{"formula": "LaNi4Pt", "sg": "F-43m", "case": "(100) surface", "xc": "r²SCAN", "ΔE_ads of undissociated H2O at the r²SCAN level [eV]": -0.99}
{"formula": "YCoC2", "sg": "Amm2", "case": "(211) surface, no spin", "xc": "r²SCAN", "specific surface energy [J/m2]": 1.9}
{"formula": "Li2SrSnS4", "sg": "I-42m", "xc": "r²SCAN", "enthalpy of formation [eV atom⁻¹]": -1.4}
{"formula": "rhombohedral Mg1 Mn1 O3", "sg": "No. 148", "xc": "r²SCAN+U+rVV10", "enthalpy of formation [eV atom⁻¹]": -2.4}